Sr2MgAl3 (space group R-3m) | DFT-r2SCAN | spectral width of the hyperbolic regime 0.00 eV | average interband ε₂ between 800 and 2500 nm 30
La8Mg2Al (space group C2/m) | DFT-r2SCAN | spectral width of the hyperbolic regime 0.00 eV | average interband ε₂ between 800 and 2500 nm 51
Mo12PtSi3 (space group Pmmm) | DFT-r2SCAN | spectral width of the hyperbolic regime 0.00 eV | average interband ε₂ between 800 and 2500 nm 60
SrGaGe (space group P-6m2) | DFT-r2SCAN | spectral width of the hyperbolic regime 0.10 eV | average interband ε₂ between 800 and 2500 nm 11
Mg6InSn (space group P4/mmm) | DFT-r2SCAN | spectral width of the hyperbolic regime 0.00 eV | average interband ε₂ between 800 and 2500 nm 34
CaLaPtCu (space group Amm2) | DFT-r2SCAN | spectral width of the hyperbolic regime 0.00 eV | average interband ε₂ between 800 and 2500 nm 35
SrRhZnSn2 (space group P4/nmm) | DFT-r2SCAN | spectral width of the hyperbolic regime 0.00 eV | average interband ε₂ between 800 and 2500 nm 30
Sc4Cu3Ga16 (space group P4/mmm) | DFT-r2SCAN | spectral width of the hyperbolic regime 0.00 eV | average interband ε₂ between 800 and 2500 nm 56
Ca3Au4In (space group R-3m) | DFT-r2SCAN | spectral width of the hyperbolic regime 0.00 eV | average interband ε₂ between 800 and 2500 nm 41
Mg5Au3 (space group I4/mcm) | DFT-r2SCAN | spectral width of the hyperbolic regime 0.00 eV | average interband ε₂ between 800 and 2500 nm 69
CaIr2Al2 (space group P4/mbm) | DFT-r2SCAN | spectral width of the hyperbolic regime 0.00 eV | average interband ε₂ between 800 and 2500 nm 26
Y2RhGa6 (space group P-3m1) | DFT-r2SCAN | spectral width of the hyperbolic regime 0.00 eV | average interband ε₂ between 800 and 2500 nm 44
CuAu3Zn8 (space group Fmmm) | DFT-r2SCAN | spectral width of the hyperbolic regime 0.00 eV | average interband ε₂ between 800 and 2500 nm 36
Y8GeP3Se4 (space group R-3m) | DFT-r2SCAN | spectral width of the hyperbolic regime 0.00 eV | average interband ε₂ between 800 and 2500 nm 1.6
Ca2Pd2Ga (space group Immm) | DFT-r2SCAN | spectral width of the hyperbolic regime 0.00 eV | average interband ε₂ between 800 and 2500 nm 33
Mg4Pt5Sn6 (space group R3m) | DFT-r2SCAN | spectral width of the hyperbolic regime 0.00 eV | average interband ε₂ between 800 and 2500 nm 31